Al2O3 (amorphous, surface OH: 7.2 nm⁻²), band of the Al-O stretch of OH bonded to Al (one mode per cell) at the reacting site after the step O-H* + HfCl4 → O-HfCl3* + HCl, 1.1 nm² per periodic cell by rev-vdW-DF2 (remark: one small patch, and a learned potential made the glass; other bonds also changed, which the equation doesn't show; the product may have lower forms) -> ⟨d⟩ of the stretching bonds 1.706 Å
amorphous In-Zn oxide (In:Zn = 1:3), O atom (bonded to 1 In and 2 Zn; 2.95 Å from the defect) at an O vacancy holding one H (charge +1; as H on metal; the missing O was bonded to 1 In and 3 Zn; nearest metals Zn at 2.0 Å, Zn at 2.1 Å, In at 2.4 Å, Zn at 2.8 Å and Zn at 3.4 Å) by HSE06 on r²SCAN geometries (remark: such values missed their lab check; a learned potential made the glass; the sign means little, as η is near 1) -> ¹⁷O quadrupole coupling C_Q (eQV_zz/h) -3.95 MHz
β-Si3N4(0001) with a mixed termination of 6.0 NH2 nm⁻² and 6.0 NH nm⁻², etch step (*N)2(*NH)TiF + HF(g) → (*N)2TiF2···*NH2 (HF adding across the Ti-N back bond (to *NH); Ti in place of the reacting Si atom), A_cell = 1.50 nm² by HSE06-D3(BJ)//r²SCAN+rVV10 with a ωB97M-V cluster correction (remark: not checked against measurements) -> adsorption energy E_ads before reaction (negative = exothermic) -0.70 eV, reaction energy ΔEr (product relative to isolated reactants) -0.92 eV
wurtzite-phase Al0.67Sc0.33N (0001) layer between two grounded Ti-terminated TiN (111) contacts, 8 cation layers, zigzag-chain ordered alloy, rock-salt TiN lattice-matched to the film, abrupt monodomain, interfacial electrode metal plane at the top interface substituted by Pt, polarization directed away from the top interface by RPBE on r²SCAN+rVV10 geometries (remark: the same calculation in HSE06 missed its lab check; the electrode is strained by up to 5.6%; an electrode reconstructed) -> conduction-band offset from the electrode Fermi level (P away from the interface) 1.50 eV, Φn (P pointing toward the interface) 1.53 eV, hole SBH at the interface on the tail side of the polarization vector 1.47 eV, hole injection barrier at the electrode to which the polarization points 1.45 eV
WBr5 adsorbed on Si-terminated tetragonal WSi2(112) precovered with 6.4 Cl per nm², 1.24 nm² cell by RPBE//rev-vdW-DF2 (remark: the same calculation in rev-vdW-DF2 missed its lab check on clean surfaces; the surface itself rearranges; the layer rearranges into a higher form than its reference, and a lower one may exist; the layer has a lower arrangement that the search missed; may include a further rebuilding of the surface; it binds differently on the clean surface) -> weakening of adsorption relative to the clean surface (positive if weaker) 2.71 eV
hydrolytic cleavage of the B–N bond of the BN cluster B(NH2)(OH)-NHB(NH2)2 in aqueous solution, associative route in pure H₂O, 3 explicit waters in addition to the reactants by DLPNO-CCSD(T)/CBS//B3LYP-D4 plus ωB97M-V/SMD solvation (remark: this method missed its lab check) -> ΔG of adduct intermediate IM4 with respect to the separate reactants at 25 °C 31.4 kJ mol⁻¹, G(TS5, B–N cleavage) − G(separated reactants) at 25 °C 48.1 kJ mol⁻¹, product-complex free energy at 25 °C, referenced to the free reactants -1.2 kJ mol⁻¹
rutile SnO2, complex formed by F at the O position and Al at the Sn position (F_O–Al_Sn), charge +1, spin 1/2, about Cs symmetry, nucleus: Al with 5 O at 1.85 to 2.04 Å, part of the defect, 2.04 Å from the atom with the most spin by DD-PBE0 on HSE06 geometries (remark: the isotropic part lacks core polarization) -> isotropic component of the aluminum-27 hyperfine interaction -16.7 MHz, ²⁷Al dipolar hyperfine coupling b (A∥ = a_iso + 2b) 0.98 MHz
4H-SiC, complex formed by Sc at the Si position and Be at the Si position (Sc_Si–Be_Si), 4H polytype, charge 0, spin 1/2, on the quasi-cubic site of Si and the quasi-cubic site of Si, about C1 symmetry, nucleus: Si with 4 C at 1.85 to 1.90 Å, 4.01 Å from the atom with the most spin, mean of 2 alike by HSE06 hybrid DFT (remark: the isotropic part lacks core polarization) -> ²⁹Si principal hyperfine coupling constant (smallest in magnitude) -11.6 MHz, ²⁹Si A-tensor principal component of second-largest magnitude -11.8 MHz, silicon-29 hyperfine interaction along the principal axis of strongest coupling -16.3 MHz
monoclinic ZrO2 (P21/c, #14), Sn at the Zr position (Sn_Zr), total spin moment of 1 μB in the -1 charge state and 0 μB in the -2 charge state by HSE06 hybrid DFT (remark: one charge is never the lowest (negative U); the host also self-traps holes; such values missed their lab check) -> free-to-bound emission linewidth at 0 K (hole capture in charge state -2) 0.58 eV
AlN:Sr,Si (12.5 and 12.5 cat%, respectively), layered hexagonal structure with the layers fixed flat, relaxed lattice parameters and positions (zero stress), one Al36Sr6Si6N48 SQS, no configurational averaging by r²SCAN+rVV10 (remark: the same calculation in HSE06 missed its lab check) -> calculated energy gap (counting any defect levels) 2.42 eV
CH3CH2OH* → CH3CHOH* + H* step on the (0001) facet of Ru precovered with 1.3 hfac per nm², 1.59 nm² cell, hfac: hexafluoroacetylacetonate by r²SCAN+rVV10//rev-vdW-DF2 (remark: not checked against measurements) -> reaction energy with each species adsorbed separately -0.02 eV
TaSi2 (P6222, #180), isolated 0.78 nm thick (10-10) slab, 11 atomic layers, symmetric Si termination, as-cut d12 = 0.66 Å to the subsurface Si layer by PBEsol on rescaled r²SCAN geometries -> electronic density of states at the Fermi energy, N(EF) 0.430 states/(eV atom)
amorphous SiOCN with 11% H (modelled as Si40O40N18C10H14), reaction Si-C + H2S → Si-SH + H-C of one molecule with one Si-C bond, at one 1.86 Å bond picked as typical, with the attacked Si bonded to 2 O, 1 N and 1 C, and the leaving C to 2 H and 2 Si at angles of 109°, 110° and 112° to the bond by r²SCAN+rVV10 (remark: not checked against measurements; the glass is a bond-switching model) -> initial-state energy (molecule next to the bond) referenced to the free gas and the bare glass -0.64 eV
SiMe3Cl adsorbed on GaN(10-10), with one NH2 on each top Ga and one H on each top N, coverage 1.01 per nm², intact by RPBE-D3//r²SCAN+rVV10 (remark: not checked against measurements) -> adsorption energy (negative if bound) -0.46 eV
Ti2N (P42/mnm), B migration by the interstitial mechanism, in the slowest direction, within the (001) plane by RPBE + harmonic transition-state theory on rescaled r²SCAN geometries and vibrations (remark: not checked against measurements; one saddle of the network is mostly a move of host atoms, with an assumed prefactor) -> log10 of the diffusion coefficient in m²/s at 100 °C -40.3, log10 of the diffusion coefficient in m²/s at 400 °C -25.7, log10 of the diffusion coefficient in m²/s at 800 °C -18.9, apparent activation energy of the diffusion coefficient at 400 °C 2.43 eV, log10 D0 (D0 in m²/s, T = 400 °C) -7.5
GaAs, complex formed by a Ga antisite on the As site and an As antisite on the Ga site (Ga_As–As_Ga), charge -1, spin 1/2, about C3v symmetry, nucleus: Ga with 3 Ga at 2.39 Å and 1 As at 2.49 Å, part of the defect, 4.03 Å from the atom with the most spin by DD-PBE0 on HSE06 geometries (remark: this charge is never the stable one; the isotropic part lacks core polarization) -> Fermi contact term for ⁶⁹Ga -15.2 MHz, Ga-69 dipolar hyperfine constant A_dip (A∥ = A_iso + 2A_dip) 9.49 MHz
reaction MoO2(acac)2* → MoO2(CH3C(O)CHC(CH2)O)(acac)* + H* on Mo(321), acac: acetylacetonate by harmonic transition-state theory on rev-vdW-DF2 (remark: this method missed its lab check on barriers; the barrier may be far too high, as the path may not begin at the reactant's lowest pose) -> log10 of the rate constant of the forward reaction in s⁻¹ at 200 °C 7.7, log10 of the rate constant of the forward reaction in s⁻¹ at 300 °C 8.6, log10 of the rate constant of the forward reaction in s⁻¹ at 400 °C 9.3
clean Al(111), ordered monolayer of the alkyne C8H6 (R-C≡CH → RCC* + ½ H2, R = phenyl), molecules packed at 3.63 per nm², 1 to a cell by rev-vdW-DF2 (remark: this kind of calculation missed its lab check; such tilts were far too large) -> chain tilt angle from the surface normal 38 °
Nb_W substitutional defect in amorphous W2C, sample mean, one value per site by PBEsol on r²SCAN geometries (remark: not checked against measurements; a learned potential made the glass; sites were chosen for an easy hop of the host's atom) -> binding energy of the solute–V_W pair at neighbouring sites (positive = bound) 0.05 eV, migration barrier into a neighboring W vacancy 0.61 eV, Ea(vacancy hop) − Ea(W self-hop), from barrier difference minus vacancy binding -0.37 eV
substitutional carbon (C_O) with additional fluorine near the a-HfO2/a-InGaZnO4 heterointerface, 3.1 Å deep in a-InGaZnO4, measured from interface 1 by r2SCAN meta-GGA (remark: one site in one model; includes a wider rearrangement of the stack; an unsure charge correction; not checked against measurements) -> energy of reaction for passivation, atoms referenced to F2 molecules, Fermi energy at midgap of a-InGaZnO4 (negative = exothermic) -2.52 eV, DFT reaction energy of HF passivation with 1/2 H2 by-product, EF at mid-gap in amorphous InGaZnO4 (negative values exothermic) 0.30 eV
(101)-oriented alpha-cristobalite SiO2 with 4.9 Q3 Si-OH surface sites per nm², band of the antisymmetric Si-O stretch of O bonded to C and Si (mixed with the O-C stretch of CH3 bonded to O; 2 modes per cell) at the reacting site after the step O-H* + Si(nPr)(OMe)3 → O-Si(OMe)3* + C3H8, 1.6 nm² per periodic cell by r²SCAN+rVV10 (remark: the product may have lower forms) -> ⟨d⟩ of the stretching bonds 1.623 Å, Cartesian interatomic force constant along the bond 26.0 eV/Å², fraction of the band's vibrational character from the assigned motion 50 %
amorphous InGaZnO_x (In/Ga/Zn molar ratio 2/3/1), O atom (bonded to 1 In and 2 Ga; 2.82 Å from the defect) at an O vacancy (charge +2; the missing O was bonded to 2 In and 2 Ga; nearest metals Ga at 2.1 Å, In at 2.3 Å, Ga at 2.4 Å, In at 2.7 Å and Ga at 3.3 Å) by r2SCAN meta-GGA (remark: such values missed their lab check; a learned potential made the glass) -> ¹⁷O quadrupole coupling C_Q (eQV_zz/h) -5.00 MHz, asymmetry parameter of the nuclear quadrupole interaction 0.83
the reaction Rh(acac)(cod)* → Rh(acac)* + cod* on Rh(111) precovered with 5.7 CO per nm², 1.57 nm² cell, acac: acetylacetonate, cod: 1,5-cyclooctadiene by r²SCAN+rVV10//rev-vdW-DF2 (remark: the same calculation in rev-vdW-DF2 missed its lab check on clean surfaces' barriers; only an estimate, as no saddle converged; the slab's lower magnetic state isn't used) -> ETS − EIS, with the adsorbed reactant as initial state 2.65 eV, apparent activation barrier, referenced to the gas-phase reactant -1.10 eV
ferroelectric o-phase (Pca21) Hf0.5Zr0.5O2 (001) layer between two grounded W (110) contacts, 8 cation planes thick, ordered alloy, bcc W strained to fit the film, abrupt single-domain model, polarization counted from cubic fluorite, with 1/2 F added for each outermost cation at its top interface, at the top electrode by RPBE on r²SCAN+rVV10 geometries (remark: the same calculation in r2SCAN+rVV10 missed its lab check; includes any change in the interface's bonding) -> n-type Schottky barrier for P away from the electrode relative to P toward it -0.75 eV